{"compound": "YbLu3O4Cl4", "space_group": "Pm", "method": "rev-vdW-DF2", "mean distance from Yb to its 4 nearest neighbours [Å]": 2.214, "mean distance from Lu to its 4 nearest neighbours [Å]": 2.221}
{"compound": "YbLuO2Cl2", "space_group": "P2/m", "method": "rev-vdW-DF2", "mean distance from Yb to its 4 nearest neighbours [Å]": 2.214, "mean distance from Lu to its 4 nearest neighbours [Å]": 2.222}